Calculated properties

When fluorine incorporated on the oxygen sublattice in CuO (P4_2/mmc) (doped with 25% fluorine) is calculated with PBEsol+DMFT, the highest long-lived on-site d-electron moment in the paramagnetic (PM) phase is 0.496 μ_B and the largest instantaneous d-shell moment m_inst is 0.799 μ_B.
When NiIrO4 (I4_1md) is calculated with PBEsol+DMFT, the highest long-lived on-site d-electron moment in the paramagnetic (PM) phase is 0.814 μ_B and the largest instantaneous d-shell moment m_inst is 1.405 μ_B.
When Ni2Pt2Co (I4mm) is calculated with PBEsol+DMFT, the highest long-lived on-site d-electron moment in the paramagnetic (PM) phase is 1.360 μ_B and the largest instantaneous d-shell moment m_inst is 1.801 μ_B.
We ran PBEsol+DMFT on manganese incorporated on the ruthenium sublattice in filled skutterudite Ru4PrAs12 (1/8 substitution) and found that its highest long-lived on-site d-electron moment in the paramagnetic (PM) phase is 2.521 μ_B and its largest instantaneous d-shell moment m_inst is 2.862 μ_B.
We ran PBEsol+DMFT on Ni2Y7Se2 (Imm2) and found that its highest long-lived on-site d-electron moment in the paramagnetic (PM) phase is 0.015 μ_B, its largest instantaneous d-shell moment m_inst is 1.035 μ_B and its quasiparticle mass enhancement is 1.032.
We ran PBEsol+DMFT on α-NiK3O2 and found that its highest long-lived on-site d-electron moment in the paramagnetic (PM) phase is 1.043 μ_B and its largest instantaneous d-shell moment m_inst is 1.195 μ_B.
When Ni6Fe6Co3Mn (I4mm) is calculated with PBEsol+DMFT, the highest long-lived on-site d-electron moment in the paramagnetic (PM) phase is 3.115 μ_B and the largest instantaneous d-shell moment m_inst is 3.402 μ_B.
We ran PBEsol+DMFT on gallium incorporated on the silicon sublattice in NiSiP2 (P3m1) (1/9 substitution) and found that its highest long-lived on-site d-electron moment in the paramagnetic (PM) phase is 0.079 μ_B and its largest instantaneous d-shell moment m_inst is 1.022 μ_B.
When MnCuNaSe2 (Cm) is calculated with PBEsol+DMFT, the highest long-lived on-site d-electron moment in the paramagnetic (PM) phase is 4.746 μ_B and the largest instantaneous d-shell moment m_inst is 4.773 μ_B.
We ran PBEsol+DMFT on CoIr2Ti4 (R-3m) and found that its highest long-lived on-site d-electron moment in the paramagnetic (PM) phase is 0.485 μ_B, its largest instantaneous d-shell moment m_inst is 1.610 μ_B and its quasiparticle mass enhancement is 1.413.
We ran PBEsol+DMFT on CrFe4Rh (F-43m) and found that its highest long-lived on-site d-electron moment in the paramagnetic (PM) phase is 3.838 μ_B and its largest instantaneous d-shell moment m_inst is 4.029 μ_B.
We ran PBEsol+DMFT on gold incorporated on the iridium sublattice (site 1 of 2) in Al2NiCoIr2Hf2 (P-4m2) (1/8 substitution) and found that its highest long-lived on-site d-electron moment in the paramagnetic (PM) phase is 0.797 μ_B and its largest instantaneous d-shell moment m_inst is 1.542 μ_B.
When NiRu3Zr2Ge3 (Amm2) is calculated with PBEsol+DMFT, the highest long-lived on-site d-electron moment in the paramagnetic (PM) phase is 0.144 μ_B, the largest instantaneous d-shell moment m_inst is 1.489 μ_B and the quasiparticle mass enhancement is 1.189.
We ran PBEsol+DMFT on an AgAu4Mn(101) slab (P4/mmm) (9.4 Å thick) (remark: not the ground state) and found that its highest long-lived on-site d-electron moment in the paramagnetic (PM) phase is 4.044 μ_B and its largest instantaneous d-shell moment m_inst is 4.109 μ_B.
When Cu3AgNi (R3m) is calculated with PBEsol+DMFT, the highest long-lived on-site d-electron moment in the paramagnetic (PM) phase is 0.312 μ_B, the largest instantaneous d-shell moment m_inst is 1.008 μ_B and the quasiparticle mass enhancement is 1.765.
We ran PBEsol+DMFT on zinc incorporated on the manganese sublattice (8-fold site) in Al4Mn3 (I4/mmm) (1/15 substitution) and found that its highest long-lived on-site d-electron moment in the paramagnetic (PM) phase is 2.261 μ_B and its largest instantaneous d-shell moment m_inst is 2.895 μ_B.
We ran PBEsol+DMFT on the (001) surface of Hf2CoN2 (I4/mmm) (5.8 Å film) and found that its highest long-lived on-site d-electron moment in the paramagnetic (PM) phase is 0.599 μ_B, its largest instantaneous d-shell moment m_inst is 1.480 μ_B and its quasiparticle mass enhancement is 2.047.
When Ag2V3S6Te (P-62m) is calculated with PBEsol+DMFT, the highest long-lived on-site d-electron moment in the paramagnetic (PM) phase is 0.302 μ_B, the largest instantaneous d-shell moment m_inst is 1.828 μ_B and the quasiparticle mass enhancement is 1.336.
We ran PBEsol+DMFT on Al substituting for Co (site 2 of 3) in Fe7Co5Ni2 (P4/mmm) (20% Al) and found that its highest long-lived on-site d-electron moment in the paramagnetic (PM) phase is 2.627 μ_B and its largest instantaneous d-shell moment m_inst is 2.810 μ_B.
We ran PBEsol+DMFT on the (10-10) surface of Ti2FeAl3 (P63/mmc) (4.4 Å film) and found that its highest long-lived on-site d-electron moment in the paramagnetic (PM) phase is 0.599 μ_B, its largest instantaneous d-shell moment m_inst is 1.847 μ_B and its quasiparticle mass enhancement is 1.518.
When ZrV15C8S8 (P3m1) is calculated with PBEsol+DMFT, the highest long-lived on-site d-electron moment in the paramagnetic (PM) phase is 0.261 μ_B and the largest instantaneous d-shell moment m_inst is 1.819 μ_B.
When the (100) surface of B19 TiAu (Pmma) (18.4 Å film) is calculated with PBEsol+DMFT, the highest long-lived on-site d-electron moment in the paramagnetic (PM) phase is 0.760 μ_B, the largest instantaneous d-shell moment m_inst is 1.808 μ_B and the quasiparticle mass enhancement is 1.618.
When an AlNiRhMn(110) slab (F-43m) (8.3 Å thick) is calculated with PBEsol+DMFT, the highest long-lived on-site d-electron moment in the paramagnetic (PM) phase is 3.925 μ_B and the largest instantaneous d-shell moment m_inst is 4.022 μ_B.
When a neutral Pd vacancy (site 1 of 5) in CrPd14Te (P4/mmm) (32-atom cell) is calculated with PBEsol+DMFT, the highest long-lived on-site d-electron moment in the paramagnetic (PM) phase is 4.403 μ_B and the largest instantaneous d-shell moment m_inst is 4.480 μ_B.
When TiCrIrZn (F-43m) is calculated with PBEsol+DMFT, the highest long-lived on-site d-electron moment in the paramagnetic (PM) phase is 3.104 μ_B and the largest instantaneous d-shell moment m_inst is 3.406 μ_B.
When manganese incorporated on the germanium sublattice in L12 Fe3Ge (1/8 substitution) is calculated with PBEsol+DMFT, the highest long-lived on-site d-electron moment in the paramagnetic (PM) phase is 2.516 μ_B and the largest instantaneous d-shell moment m_inst is 3.087 μ_B.
We ran PBEsol+DMFT on a RhFe5(100) slab (C2/m) (8.6 Å thick) and found that its highest long-lived on-site d-electron moment in the paramagnetic (PM) phase is 2.797 μ_B and its largest instantaneous d-shell moment m_inst is 2.943 μ_B.
When a substitutional manganese dopant in Cu (doped with 3.7% manganese) is calculated with PBEsol+DMFT, the highest long-lived on-site d-electron moment in the paramagnetic (PM) phase is 3.400 μ_B and the largest instantaneous d-shell moment m_inst is 3.534 μ_B.
We ran PBEsol+DMFT on Mg2Ni3Si (R-3m) and found that its highest long-lived on-site d-electron moment in the paramagnetic (PM) phase is 0.046 μ_B and its largest instantaneous d-shell moment m_inst is 0.929 μ_B.
When the (100) surface of Nb4CrN5 (I4/m) (3.4 Å film) is calculated with PBEsol+DMFT, the highest long-lived on-site d-electron moment in the paramagnetic (PM) phase is 3.610 μ_B and the largest instantaneous d-shell moment m_inst is 3.763 μ_B.
When shandite Co3Sn2Se2 (R-3m) is calculated with PBEsol+DMFT, the highest long-lived on-site d-electron moment in the paramagnetic (PM) phase is 0.396 μ_B and the largest instantaneous d-shell moment m_inst is 1.449 μ_B.
We ran PBEsol+DMFT on germanium incorporated on the lead sublattice in Pb2Ti6O (P-3m1) (1/6 substitution) and found that its highest long-lived on-site d-electron moment in the paramagnetic (PM) phase is 0.317 μ_B and its largest instantaneous d-shell moment m_inst is 1.676 μ_B.